1. La2C2Te (#15): r2SCAN meta-GGA EFG V_zz (La) -10.8 ×10²¹ V/m², La-site field-gradient asymmetry parameter 0.30, La quadrupolar coupling constant C_Q (absolute value) 53.8 MHz, La NQR frequency ν_NQR (highest line) 11.4 MHz, EFG V_zz (C) -5.32 ×10²¹ V/m², C-site field-gradient asymmetry parameter 0.13
2. Pt4Ni5Co2 (#12): r2SCAN meta-GGA shortest Ni–Ni bond length 2.46 Å, minimum Co–Ni interatomic distance 2.48 Å, minimum Ni–Pt interatomic distance 2.53 Å
3. RaKPS4 (#62): r²SCAN+rVV10 formation enthalpy -1.37 eV per atom
4. Cr4AlLiTe8 (#216): HSE06 hybrid DFT computed minimum direct energy gap 0.72 eV
5. NbNi6Te2 (I4mm): r2SCAN meta-GGA optical reflectivity R at 450 nm 54 %, optical reflectivity R at 550 nm 56 %, optical reflectivity R at 633 nm 59 %, optical reflectivity R at 650 nm 58 %
6. Fe4Rb2O7 (#162): r²SCAN+U maximum spin moment within an atomic sphere 3.99 Bohr magnetons
7. Ni15Ca5B4 (#194): r2SCAN meta-GGA colour parameter L* 80, a* coordinate in CIELAB color space 0.00, b* value 5, C* 5
8. AgBaAs2 (#63): r²SCAN+rVV10 unscreened Drude ħω_p 4.98 eV, smallest eigenvalue of the unscreened plasma frequency tensor 1.18 eV, lowest plasmon excitation energy 11.44 eV, solar absorptivity of the opaque material 47 %, daylight transmission at 10 nm thickness 53 %, hyperbolic bandwidth 1.23 eV